DFT results

chalcopyrite silver aluminium telluride (temperature: 600, bands: hse06, carriers: electrons, doping: 19) was studied in AMSET without the carriers' screening of phonons (r2SCAN's bands fitted to HSE06's, with spin-orbit coupling), where its POP share of the total electron scattering rate at 600 K (pure crystal) equals 90 %, its polar optical phonon scattering rate of electrons in the pure crystal at 600 K equals 37.1 per ps, its n-type electrical conductivity from AMSET at a carrier density of 10¹⁹ cm⁻³ and T = 600 K equals 244 S/cm and its thermoelectric power from AMSET for 10¹⁹ electrons/cm³ at 600 K equals -158 uV/K.
Mg2SeTe (R3m) was studied in AMSET without the carriers' screening of phonons (r2SCAN's bands fitted to HSE06's, with spin-orbit coupling), where its POP share of the total electron scattering rate at 600 K (pure crystal) equals 97 %, its n-type power factor anisotropy at 600 K (AMSET, best-axis peak over worst-axis value at the same doping) equals 1.0, its AMSET power factor at 600 K and optimal electron doping along the most favourable axis equals 3.3 μW/(cm K²), its n-type electrical conductivity from AMSET at a carrier density of 10¹⁹ cm⁻³ and T = 600 K equals 76 S/cm and its μe (n = 10¹⁹ cm⁻³, 600 K, AMSET) equals 47 cm²/Vs.
Within AMSET without the carriers' screening of phonons (r2SCAN's bands fitted to HSE06's, with spin-orbit coupling), As2Ba2Zn (Ibam) is found to have a POP share of the total electron scattering rate at 600 K (pure crystal) of 98 %, an n-type power factor anisotropy at 600 K (AMSET, best-axis peak over worst-axis value at the same doping) of 2.0, an AMSET power factor at 600 K and optimal electron doping along the most favourable axis of 14.9 μW/(cm K²), an n-type electrical conductivity from AMSET at a carrier density of 10¹⁹ cm⁻³ and T = 600 K of 19 S/cm and a μe (n = 10¹⁹ cm⁻³, 600 K, AMSET) of 12 cm²/Vs.
AgNa2P (Cmcm) was studied in AMSET without the carriers' screening of phonons (r2SCAN's bands fitted to HSE06's, with spin-orbit coupling), where its POP share of the total electron scattering rate at 600 K (pure crystal) equals 98 %, its n-type power factor anisotropy at 600 K (AMSET, best-axis peak over worst-axis value at the same doping) equals 7.0, its AMSET power factor at 600 K and optimal electron doping along the most favourable axis equals 25.7 μW/(cm K²), its n-type electrical conductivity from AMSET at a carrier density of 10¹⁹ cm⁻³ and T = 600 K equals 63 S/cm and its μe (n = 10¹⁹ cm⁻³, 600 K, AMSET) equals 40 cm²/Vs.
Within AMSET without the carriers' screening of phonons (r2SCAN's bands fitted to HSE06's, with spin-orbit coupling), KLiZnO2 (C2/m) is found to have a POP share of the total electron scattering rate at 600 K (pure crystal) of 99 %, an n-type power factor anisotropy at 600 K (AMSET, best-axis peak over worst-axis value at the same doping) of 1.3, an AMSET power factor at 600 K and optimal electron doping along the most favourable axis of 1.7 μW/(cm K²), an n-type electrical conductivity from AMSET at a carrier density of 10¹⁹ cm⁻³ and T = 600 K of 15 S/cm and a μe (n = 10¹⁹ cm⁻³, 600 K, AMSET) of 9 cm²/Vs.